Computed values

Q: What does r²SCAN give for F₆InTa in R3̄, No. 148?
A: The formation enthalpy is -3.14 eV/atom.

Task: estimate the r²SCAN result for Cu₂O₃Si in C2, No. 5.
Answer: formation enthalpy -1.69 eV/atom

Task: estimate the r²SCAN result for GaN₄Ti₃ in I4/mmm, No. 139.
Answer: net spin moment 0.00 μ_B/atom

Task: estimate the r²SCAN result for the (101) facet of GeHf₄O₁₆Zr₃ in I4̄m2, No. 119.
Answer: surface energy 1.27 J m-2

Q: What does r2SCAN+rVV10 give for CuGe2O5 in Pmma?
A: The mass density is 4.74 g/cm3, the formation energy with respect to competing phases is 105 meV atom⁻¹ and the cohesive energy of the solid is 4.83 eV/atom.

Q: What does r²SCAN give for Cr₄FeLiS₈ in F4̄3m, No. 216?
A: The modulus of elasticity in shear is 37 GPa and the Young modulus is 96 GPa.

Task: estimate the r2SCAN+U result for AlLaO₅Sr₂ in P2₁/m, No. 11 (no spin).
Answer: mass density 5.63 g/cm3

Task: estimate the r²SCAN result for Os₃SiU₂ in P6₃/mmc, No. 194.
Answer: B0 228 GPa